When SrCaLaBiO<sub>6</sub> (Pc) is calculated with an optimally tuned hybrid (PBE-based, with a spin-orbit correction), the excess of the minimum direct energy gap over E<sub>g</sub> as predicted by the optimally tuned hybrid is 0.21 eV.
When As<sub>2</sub>Te<sub>3</sub> (arsenic telluride) (P2<sub>1</sub>/c) is calculated with HSE06 hybrid DFT, the computed bandgap energy is 1.1 eV. Experiment gives it a band gap of 1.0 eV.
When PbSb2Te4 (R-3m) is calculated with rev-vdW-DF2, the E<sub>form</sub> is -0.2 eV/atom.
We ran HSE06 hybrid DFT on LiBeSb (P6<sub>3</sub>mc) and found that its magnetic moment per atom is 0.0 μ_B/atom.
When the Ti<sub>6</sub>CN<sub>2</sub>(110) surface (P4<sub>2</sub>/mnm) is calculated with r2SCAN meta-GGA, the work function φ is 3.5 eV.
We ran phonons alone in r2SCAN, at 300 K on Au<sub>3</sub>Tl<sub>2</sub>Te<sub>2</sub> (I2<sub>1</sub>3) and found that its electronic mean free path ℓ at T = 300 K calculated with r²SCAN is 5.5 nm.
We ran full matrix elements in PBEsol, on HSE06's bands on Li<sub>2</sub>CaSiO<sub>4</sub> (lithium calcium silicate) (I-42m) and found that its electron mobility calculated with full electron–phonon matrix elements is 52 cm² V⁻¹ s⁻¹.
We ran Boltzmann equation in r2SCAN+rVV10 on chalcopyrite lithium indium telluride and found that its off-diagonal share of the lattice thermal conductivity at 300 K from r2SCAN Boltzmann transport is 1.57 %, its lattice thermal conductivity anisotropy ratio κ<sub>max</sub>/κ<sub>min</sub> at 300 K (BTE, r2SCAN) is 1.33, its lattice contribution to the thermal conductivity along the least conducting axis at 300 K, calculated by solving the BTE with the r²SCAN functional is 3.93 W m⁻¹ K⁻¹, its mean relative spectral width of the phonon modes at 300 K from Boltzmann transport theory at the r²SCAN level is 1.32 % and its directionally averaged lattice thermal conductivity κ<sub>L</sub> at 300 K from the r2SCAN phonon BTE is 4.37 W m⁻¹ K⁻¹.
When SnAsTe3 (R3m) is calculated with optB86b-vdW, the magnetic moment per atom is 0.0 μ_B/atom.
We ran G0W0@r2SCAN, with spin-orbit coupling where it matters, averaged at 300 K, over all directions on luzonite-type In<sub>3</sub>GaAs<sub>4</sub> (P-43m) and found that its ⟨m<sub>h</sub>*⟩ (G₀W₀) is 0.481 m₀.
When KBaGa (P-3m1) is calculated with GGA-PBEsol, the magnetic moment per atom is 0.0 μ_B/atom.
When Pd<sub>2</sub>Au<sub>7</sub> (C2/m) is calculated with r2SCAN meta-GGA, the modulus of elasticity in shear is 30 GPa and the modulus of elasticity in tension is 86 GPa.
We ran r2SCAN+rVV10 on the (111) surface of PrPd2Sn4 (Cmcm) and found that its surface energy is 1.2 J m⁻².
We ran r2SCAN meta-GGA on a (24-1)-oriented surface of Hg<sub>2</sub>WO<sub>4</sub> (mercurous tungstate) (C2/c) and found that its surface energy is 0.3 J m⁻².
When NiRh<sub>2</sub>Zn<sub>3</sub> (P4/mmm) is calculated with r2SCAN meta-GGA, the lowest principal resistivity ρ<sub>min</sub> at 300 K (phonon scattering only) is 5.21 μΩ·cm, the ρ<sub>max</sub>/ρ<sub>min</sub> over crystal directions is 1.42, the electrical resistivity due to phonon scattering at 77 K, calculated with Ziman's formula and the r2SCAN functional is 0.97 μΩ·cm, the phonon-limited temperature coefficient of resistivity α (r2SCAN, 300 K) is 0.358 % per K, the Drude momentum relaxation time at T = 300 K calculated with r²SCAN is 27.4 fs and the intraband plasma energy at the r2SCAN level is 5.56 eV.
When a (110)-oriented surface of Tl<sub>3</sub>TaSe<sub>4</sub> (thallium tantalum selenide) (I-43m) is calculated with r2SCAN+rVV10, the ionisation energy is 5.4 eV.
We ran r2SCAN+rVV10 on In8Se (I4/mmm) and found that its magnetic moment per atom is 0.0 μ_B/atom.
We ran GW (G0W0@r2SCAN) on Ge<sub>2</sub>TeS<sub>2</sub> (Cc) (start: r²SCAN) and found that its computed bandgap energy is 2.3 eV.
We ran r2SCAN meta-GGA on ErIrGe2 (Immm) and found that its upshift of the highest-wavenumber Raman line at 1% compressive linear strain is 19.6 cm-1.
We ran r2SCAN+rVV10 on half-Heusler HfCoBi and found that its modulus of elasticity in shear is 76 GPa and its modulus of elasticity in tension is 193 GPa.
We ran rev-vdW-DF2 on Sn<sub>4</sub>Sb<sub>3</sub> (R-3m) and found that its E<sub>form</sub> is 0.0 eV/atom.
When trigonal dititanium carbide (R-3m) is calculated with r2SCAN meta-GGA, the atomic volume is 13 A^3/atom.
We ran r2SCAN meta-GGA on the (112) surface of Ti6ON2 (P42/mnm) and found that its surface energy is 2.5 J m⁻².
When AsN9 (P21/c) is calculated with HSE06+D3, the E<sub>form</sub> is 0.7 eV/atom.
We ran GGA-PBEsol on ZrNbPt6 (P4/mmm) and found that its logarithmically averaged phonon energy ħω_log including SOC is 14.3 meV and its electron–phonon coupling constant times mean square phonon energy, including spin–orbit coupling is 85 meV².
When a (100)-oriented Pd₄PrSb₂ surface (P4₂/mnm) is calculated with r2SCAN meta-GGA, the work function φ is 3.2 eV.
When Mg<sub>2</sub>WO<sub>5</sub> (Cmcm) is calculated with HSE06 hybrid DFT, the computed minimum direct band gap is 4.29 eV and the bandgap calculated with spin–orbit coupling (SOC) is 3.88 eV.
When the Mo<sub>3</sub>Os<sub>2</sub>C(211) surface (P4<sub>1</sub>32) is calculated with r2SCAN meta-GGA, the work function φ is 4.4 eV.
When LaCoSb<sub>2</sub> (P4/nmm) is calculated with r2SCAN, for the best-conducting or the mean polarisation (remark: above a zero of ε1 at 3.11 eV that is too damped to count), the lowest plasmon energy for the most conductive or the average polarisation is 14.51 eV.
When Sc<sub>4</sub>ZrN<sub>5</sub> (I4/m) (spin-orbit: if heavy) is calculated with phonons alone in r2SCAN, at 300 K, the resistivity due to electron-phonon scattering at 300 K is 11.82 μΩ·cm and the electron mean free path λ at 300 K (r2SCAN, with any SOC correction) is 17.2 nm.
We ran r2SCAN, with independent particles on GdAg<sub>4</sub>Cd (F-43m) and found that its optical constant k of the film at 365 nm is 2.73 and its film RI at 365 nm is 1.52.
When Sc3MgC4 (Immm) (spin-orbit: if heavy) is calculated with linear response in r2SCAN, the electron-phonon coupling constant λ is 0.33.